First-principles data

Calculations on Y2Rh3Ge (R-3m, No. 166) with DFT-PBEsol yield a ρph(300 K) in the ab plane of 39.68 uOhm cm, a phonon-limited electrical resistivity ρc at 300 K of 15.43 uOhm cm, a total EPC strength λ of 0.444 and a mean free path le of conduction electrons at 300 K of 5.668 nm.

With DFT-r2SCAN, we obtain for BeTlAlSe4 (I-4) an average volume per atom of 24.8 Å^3/atom.

Calculations on MnFe3 (Pm-3m, No. 221) with MEAM (force field) yield an average volume per atom of 11.9 Å^3/atom.

With DFT-PBEsol, we obtain for PbTaF6 (R-3, No. 148) a lowest optical-branch frequency at the BZ center (negative for an imaginary mode) of 51.15 cm⁻¹.

With SevenNet-0 (machine-learned potential), we obtain for CaCrF6 (R-3, No. 148) (remark: without LO-TO splitting) a highest optical phonon frequency at Γ of 582 cm⁻¹.

Calculations on TaNi5 (F-43m, No. 216) (-1.2% uniaxial strain along [111]) with PET-MAD-S 1.6 (machine-learned potential) yield an energy relative to the unstrained structure of 1.678 meV per atom and a uniaxial stress (tension positive) of -3.912 GPa.

Calculations on W2IrRh (P4/mmm, No. 123) with DFT-HSE06 yield a calculated bandgap of 0.00 eV.

With DFT-PBEsol, we obtain for SrCaMo2O8 (I-4, No. 82) a B0 of 76 GPa.